With ωB97M-V//ωB97X-D3(BJ), we obtain for the gas-phase ion-pair formation e⁻ + AlCl3(NMe3) → AlCl3⁻ + NMe3⁺ + e⁻ (remark: not checked against measurements) a thermochemical threshold energy at 0 K of 8.37 eV.